First-principles data

Cs2Cu3CoF12 (space group P1) by r²SCAN+U -> mean Bader basin volume (Cs) 36.7 Å³, mean Bader basin volume (Cu) 8.1 Å³, mean Bader basin volume (Co) 7.2 Å³, mean Bader basin volume (F) 13.9 Å³
C24H24Cl6Cu2N4O8 (space group P-1) by r²SCAN+rVV10 -> mean Bader basin volume (N) 13.4 Å³, mean Bader basin volume (H) 6.1 Å³, mean Bader basin volume (Cu) 9.3 Å³, mean Bader basin volume (C) 9.3 Å³, mean Bader basin volume (O) 14.8 Å³, mean Bader basin volume (Cl) 30.3 Å³
Tl3CuTe2Se6 (space group C2/m) by r²SCAN+rVV10 -> mean Bader basin volume (Tl) 28.9 Å³, mean Bader basin volume (Cu) 13.2 Å³, mean Bader basin volume (Te) 23.4 Å³, mean Bader basin volume (Se) 27.8 Å³
BaLaMg2Rh (space group P4/mmm) by DFT-r2SCAN -> mean Bader basin volume (Ba) 35.0 Å³, mean Bader basin volume (La) 30.1 Å³, mean Bader basin volume (Mg) 16.6 Å³, mean Bader basin volume (Rh) 54.2 Å³
CaPt2Au10 (space group Fmmm) by DFT-r2SCAN -> mean Bader basin volume (Ca) 13.9 Å³, mean Bader basin volume (Pt) 17.8 Å³, mean Bader basin volume (Au) 19.5 Å³
Sc8RuAg2 (space group C2/m) by DFT-r2SCAN -> mean Bader basin volume (Sc) 14.3 Å³, mean Bader basin volume (Ru) 43.7 Å³, mean Bader basin volume (Ag) 39.0 Å³
LiTlBr4 (space group I-4) by r²SCAN+rVV10 -> mean Bader basin volume (Li) 3.8 Å³, mean Bader basin volume (Tl) 24.4 Å³, mean Bader basin volume (Br) 39.9 Å³
Zn5Ga6 (space group C2/m) by DFT-r2SCAN -> mean Bader basin volume (Zn) 16.0 Å³, mean Bader basin volume (Ga) 18.6 Å³
Y6AgAl3 (space group P21/m) by DFT-r2SCAN -> mean Bader basin volume (Y) 19.6 Å³, mean Bader basin volume (Ag) 34.8 Å³, mean Bader basin volume (Al) 34.0 Å³
Ba3(BO3)Br3 (space group P-1) by r²SCAN+rVV10 -> mean Bader basin volume (Ba) 26.3 Å³, mean Bader basin volume (B) 1.7 Å³, mean Bader basin volume (O) 16.1 Å³, mean Bader basin volume (Br) 37.9 Å³
Ca4SbS2 (space group Cmcm) by r²SCAN+rVV10 -> mean Bader basin volume (Ca) 15.4 Å³, mean Bader basin volume (Sb) 53.8 Å³, mean Bader basin volume (S) 34.3 Å³
Mg2CuZn3 (space group R-3m) by DFT-r2SCAN -> mean Bader basin volume (Mg) 6.4 Å³, mean Bader basin volume (Cu) 19.7 Å³, mean Bader basin volume (Zn) 19.9 Å³
C14H14Cl2N4Pb (space group P2/c) by r²SCAN+rVV10 -> mean Bader basin volume (Pb) 23.6 Å³, mean Bader basin volume (C) 10.3 Å³, mean Bader basin volume (N) 14.7 Å³, mean Bader basin volume (H) 6.5 Å³, mean Bader basin volume (Cl) 33.9 Å³
Ba2LaWO6 (space group P21/c) by r²SCAN+U -> mean Bader basin volume (Ba) 23.6 Å³, mean Bader basin volume (La) 17.7 Å³, mean Bader basin volume (W) 9.6 Å³, mean Bader basin volume (O) 14.3 Å³
YScIr2Ge4 (space group Immm) by DFT-r2SCAN -> mean Bader basin volume (Y) 15.9 Å³, mean Bader basin volume (Sc) 11.1 Å³, mean Bader basin volume (Ir) 23.1 Å³, mean Bader basin volume (Ge) 18.2 Å³
ordered Ta0.2Nb0.8Mn (space group P4/mmm) by DFT-r2SCAN -> mean Bader basin volume (Ta) 14.7 Å³, mean Bader basin volume (Nb) 14.2 Å³, mean Bader basin volume (Mn) 14.1 Å³
C10H16 (space group P-421c) by r²SCAN+rVV10 -> mean Bader basin volume (C) 7.7 Å³, mean Bader basin volume (H) 6.6 Å³
Mn4Pd5Cu (space group Pmmm) by DFT-r2SCAN -> mean Bader basin volume (Mn) 11.3 Å³, mean Bader basin volume (Pd) 17.5 Å³, mean Bader basin volume (Cu) 11.8 Å³
Ni2MnGa (space group I4/mmm) by DFT-r2SCAN -> mean Bader basin volume (Ni) 12.5 Å³, mean Bader basin volume (Mn) 10.6 Å³, mean Bader basin volume (Ga) 12.3 Å³
Cs2TlScF6 (space group Fm-3m) by DFT-r2SCAN -> mean Bader basin volume (Cs) 36.1 Å³, mean Bader basin volume (Tl) 27.0 Å³, mean Bader basin volume (Sc) 8.0 Å³, mean Bader basin volume (F) 16.4 Å³
Rb8As2Te (space group Immm) by r²SCAN+rVV10 -> mean Bader basin volume (Rb) 31.5 Å³, mean Bader basin volume (As) 59.5 Å³, mean Bader basin volume (Te) 65.4 Å³
InGeNbO6 (space group P42nm) by DFT-r2SCAN -> mean Bader basin volume (In) 11.3 Å³, mean Bader basin volume (Ge) 6.1 Å³, mean Bader basin volume (Nb) 9.0 Å³, mean Bader basin volume (O) 12.5 Å³
Ba2IrPd3Sb4 (space group P-4m2) by DFT-r2SCAN -> mean Bader basin volume (Ba) 25.6 Å³, mean Bader basin volume (Ir) 25.2 Å³, mean Bader basin volume (Pd) 22.0 Å³, mean Bader basin volume (Sb) 25.1 Å³
Cu2HfTeSe2 (space group C2/m) by DFT-r2SCAN -> mean Bader basin volume (Cu) 14.4 Å³, mean Bader basin volume (Hf) 13.9 Å³, mean Bader basin volume (Te) 32.3 Å³, mean Bader basin volume (Se) 31.9 Å³
Rb3Cd2Cl7 (space group I4/mmm) by r²SCAN+rVV10 -> mean Bader basin volume (Rb) 29.0 Å³, mean Bader basin volume (Cd) 15.1 Å³, mean Bader basin volume (Cl) 32.4 Å³
ZnMnSnS4 (space group Imma) by DFT-r2SCAN -> mean Bader basin volume (Zn) 14.0 Å³, mean Bader basin volume (Mn) 11.1 Å³, mean Bader basin volume (Sn) 14.6 Å³, mean Bader basin volume (S) 25.9 Å³
Sb2TeS2 (space group R-3m) by r²SCAN+rVV10 -> mean Bader basin volume (Sb) 22.3 Å³, mean Bader basin volume (Te) 32.5 Å³, mean Bader basin volume (S) 28.9 Å³
In2HfI6 (space group R-3) by r²SCAN+rVV10 -> mean Bader basin volume (In) 32.6 Å³, mean Bader basin volume (Hf) 14.1 Å³, mean Bader basin volume (I) 46.4 Å³
Sr2Pd6SnP (space group R-3m) by DFT-r2SCAN -> mean Bader basin volume (Sr) 20.5 Å³, mean Bader basin volume (Pd) 22.8 Å³, mean Bader basin volume (Sn) 22.8 Å³, mean Bader basin volume (P) 14.3 Å³
Mg17PdZn11 (space group Cm) by DFT-r2SCAN -> mean Bader basin volume (Mg) 7.7 Å³, mean Bader basin volume (Pd) 40.6 Å³, mean Bader basin volume (Zn) 32.0 Å³
Rb3MnF7 (space group P4/mbm) by r²SCAN+U -> mean Bader basin volume (Rb) 25.2 Å³, mean Bader basin volume (Mn) 6.1 Å³, mean Bader basin volume (F) 15.1 Å³
NbFeGe (space group P4/nmm) by DFT-r2SCAN -> mean Bader basin volume (Nb) 15.4 Å³, mean Bader basin volume (Fe) 11.9 Å³, mean Bader basin volume (Ge) 17.4 Å³